Computed values

Task: estimate the r²SCAN result for a Zn atom (bonded to 4 O; 3.74 Å from the defect) at an O vacancy holding one H (charge +1; as H on metal; the missing O was bonded to 1 In and 2 Zn; nearest metals Zn at 1.7 Å, Zn at 1.9 Å, In at 2.2 Å, Zn at 3.3 Å and Zn at 3.5 Å) in amorphous In-Zn oxide (In:Zn = 1:1) (remark: not checked against measurements; a learned potential made the glass; without the cell's charged background, about 0.2 eV higher per unit of positive charge; with the core hole its sign may differ).
Answer: initial-state Zn 1s binding energy relative to the average for zinc in the defect-free film 0.02 eV and initial-state ΔBE(Zn 1s) vs. the same atom without the defect -0.05 eV

Q: What does r²SCAN give for a Zn atom (bonded to 5 O; 2.51 Å from the defect) at interstitial H (charge +1; as a hydroxyl; nearest metals Zn at 2.2 Å, Zn at 2.3 Å, Zn at 2.5 Å, Zn at 2.8 Å and Zn at 2.9 Å) in amorphous indium zinc oxide with an atomic In:Zn ratio of 1:5 (remark: not checked against measurements; a learned potential made the glass; without the cell's charged background, about 0.2 eV higher per unit of positive charge; with the core hole its sign may differ)?
A: The initial-state Zn 1s binding energy relative to the average for zinc in the defect-free film is -0.33 eV and the initial-state ΔBE(Zn 1s) vs. the same atom without the defect is 0.00 eV.